DFT results

r2SCAN gives oxygen vacancy in amorphous In–Ga–O (In:Ga = 2:1) (averaged across sites, E_F at the CBM, relative to half the O₂ energy) (remark: a learned potential made the glass; not checked against measurements; some of its traps are shallow in r2SCAN, and may ionise in a larger cell) an E_f (q = 0) of 3.71 eV.

transition-state theory on rev-vdW-DF2//r²SCAN+rVV10 gives trimethylindium adsorbed on amorphous HfO2 with 6.7 OH per nm² (1.19 nm² cell, gas at 10 Pa) (remark: not checked against measurements; one patch of a glass that a learned potential made) a log₁₀ of the equilibrium fractional surface coverage of the undissociated molecule at 250 °C, reactions excluded of -5.8.

HSE06 gives silicon dangling bond with two Si neighbors and one O neighbor, near the interface between Si(001) and SiO₂ (1.2 Å into the Si from interface 1, total charge 0, reaction: Si• + H2S → Si-SH + H) (remark: one path at one site in one model; the bonds that change differ from those named; the released atom ends up bonded, not free; not checked against measurements) a reverse activation energy of 1.01 eV.

PW6B95-D3(BJ)//ωB97X-D3(BJ) predicts that the gas-phase oxidative addition Co(CO)3 + H2O → CoH(OH)(CO)3 (remark: the same calculation in ωB97M-V missed its lab check on transition metals' reaction enthalpies) has a heat of reaction ΔH at 298 K of 47.1 kJ mol⁻¹.

rev-vdW-DF2 predicts that one C-for-Si substitution 0.4 Å deep in ZrSi₂(021) with Si termination (axes c < a < b, C relaxes off the site) (remark: this method missed its lab check on pure metals; metastable, as the impurity lies lower away from the site) has a ΔE_f(C_Si) vs. CH₄(g) − 2 H₂(g) and solid Si of 3.27 eV and an energy of the impurity at this site relative to the same kind of site 5.3 Å deep (negative means more stable here) of -0.99 eV.

transition-state theory on HSE06-D3(BJ)//r²SCAN+rVV10 gives the reaction C2H3O2* + H2O → AcOH + OH* at a full inhibitor layer of acetic acid (bound by AcOH + OH* → C2H3O2* + H2O; 5.6 per nm²) on Cu₂O(100) with bridging OH at an areal density of 5.6/nm², standing in for copper's native oxide (1.43 nm² surface unit cell, gas-phase pressure of 10 Pa) (remark: r2SCAN+rVV10 missed its lab check on layers' densities and losses; the reference surface relaxed to a lower form) an Arrhenius activation energy for desorption of the gaseous product at 250 °C of 0.65 eV and a log10(k_des/s⁻¹) of the gaseous product at 250 °C of 11.5.

r²SCAN+rVV10 predicts that the reaction GeH3C4H9(g) → GeH2C4H9* + H* (dissociative adsorption) at the two atoms of one dimer (bare Si and bare Si) on otherwise passivated Si(001)-(2×1):H surface (2.36 nm² surface cell) has a ZPVE correction to ΔE‡ referenced to the adsorbed reactants of -0.02 eV, a ZPE(TS) − ZPE(separated reactants) of -0.03 eV, a ZPE(adsorbed pre-reaction complex) − ZPE(separated reactants) of -0.01 eV and a zero-point correction to the reaction energy (from the separated reactants to the product) of 0.02 eV.

PBE0-D3(BJ) on r²SCAN+rVV10 geometries gives the reaction B-C + NH3 → B-NH2 + H-C of one molecule with one B-C bond in amorphous SiBCN with 8% H (modelled as Si28B24N54C8H10) (at one 1.64 Å bond picked for a low transition state and for a low product, with the attacked B bonded to 1 N and 2 C, and the leaving C to 2 B and 2 Si at angles of 91°, 117° and 121° to the bond) (remark: the same calculation in r2SCAN+rVV10 missed its lab check on reaction energies; the glass is a bond-switching model; this glass's gap and easiest reactions may be those of defects) a reaction energy relative to the gas-phase molecule and the pristine glass (negative = exothermic) of -2.10 eV.

r2SCAN gives the As_{C}–O_{C} pair in C (space group Fd3̄m) (lowest formation energy configuration for each q) a relaxation volume for q = +1, E_F at the VBM of 12.7 Å³, a relaxation volume for q = +1, E_F at the CBM of 13.6 Å³, a lowest (most negative or least positive) strain derivative of the formation energy among defect orientations, (001) biaxial tension, charge state +1, Fermi level at the valence band maximum of -799 meV/%, a biaxial strain coefficient of the defect formation energy ((001) plane, tensile positive), highest value over all orientations, charge state +1, Fermi energy at the valence-band edge of -323 meV/%, a strain derivative of the defect formation energy for uniaxial stress along [110] (tensile strain positive), charge state +1, E_F at the VBM, minimum over defect orientations of -486 meV/% and an upper limit over orientations of the formation energy vs. tensile strain slope, uniaxial stress along [110], charge +1, Fermi energy at the valence band edge of -47 meV/%.

r²SCAN + Boltzmann transport with electron-phonon scattering gives Ir (remark: this method missed its lab check on Hall coefficients for a constant mean free path) a normal Hall coefficient at 295 K (low field, negative for n-type conduction) of 0.447 ×10⁻¹⁰ m³/C and a 295 K carrier Hall mobility (phonon scattering only) of 9.6 cm²/Vs.

LAK ΔSCF on r²SCAN geometries predicts that an O atom (bonded to 1 Ti at 1.93 Å and 2 Hf at 2.13 to 2.25 Å; 3.1 Å from the defect's centre; 2.1 Å into the monoclinic HfO2(010) from the electrode's outer plane) at O on N's site (in the electrode's outer plane) in a stack of monoclinic HfO2(010) between TiN(001) electrodes with 3.7 more O per nm² (remark: atoms' shifts narrowly missed their lab check; one small model of the interface; the shift's zero is unsure by a few tenths of an eV) has an O 1s XPS chemical shift relative to the average binding energy 3–5.5 Å from the metal electrode in defect-free monoclinic HfO₂(010) of -0.49 eV.

HSE06 on r²SCAN+rVV10 geometries predicts that the antipolar Pbca phase of Hf₀.₅Zr₀.₅O₂ with 12.5% of the cations replaced by Al, another 6.25% by Ce and 3.12% of the O atoms removed for charge compensation (σ = 0, single SQS configuration, Hf₁₃Zr₁₃Al₄Ce₂O₆₂) (remark: not checked against measurements) has a computed energy band gap (counting any defect levels) of 3.44 eV.